Calculated properties

[GGA-PBEsol] pristine Ir(111) slab, band of the bend of CH bonded to two C and Pt (mixed with the C-C stretch of CH bonded to two C and Pt; the 2nd highest in wavenumber of 4 such; one mode per cell) at the reacting site after the step Pt(MeCp)Me3 → C9H15Pt* + H* (Pt(MeCp)Me3 dissociates at a C-H bond of the ring's methyl), 1.0 nm² cell (remark: not checked against measurements; the product may have lower forms): absolute IR intensity A per cell (E-field perpendicular to the surface) = 0.1 km/mol
[r2SCAN+rVV10] non-crystalline InGaZnO4, reaction Ga-O + HCl → Ga-Cl + H-O of one molecule with one Ga-O bond, at one 1.84 Å bond picked as typical, with the attacked Ga bonded to 4 O, and the leaving O to 2 Ga and 1 Zn at angles of 115° and 122° to the bond, in the product (remark: a learned potential made the glass; other bonds change too; the molecule falls apart with no barrier; the attacked bond doesn't fully break): net atomic charge on the attacked Ga (Bader) = 1.92 e, leaving O Bader charge = -1.31 e, Bader charge of the chlorine from the molecule = -0.67 e, net atomic charge of the transferred H from Bader analysis = 0.66 e